r2SCAN run on Ruddlesden–Popper Nd₂Ti₂O₅S₂ finished: mean Nd Bader volume = 16.1 Å3, mean Ti Bader volume = 7.5 Å3, mean O Bader volume = 14.8 Å3, mean S Bader volume = 24.2 Å3
r2SCAN run on HfPt₆Sn (space group P4/mmm) finished: ρ × λ (worst axis) = 48.9 ×10⁻¹⁶ Ω m²
r2SCAN run on TiFe₁₂ (space group I4/mmm) finished: ħω_p = 4.04 eV, RMS Fermi velocity = 3.86 ×10⁵ m/s, product of resistivity and mean free path = 15.2 ×10⁻¹⁶ Ω m², lowest Drude plasma frequency = 3.94 eV, maximum plasma frequency = 4.21 eV, ρλ along the most favorable axis = 12.8 ×10⁻¹⁶ Ω m²
r2SCAN with spin–orbit coupling run on Ag₂HgICl₃ (space group Cm) finished: energy separation of the spin-split valence bands = 18 meV, conduction-band spin splitting = 11 meV, conduction-band spin-splitting coefficient α = 0.32 eV Å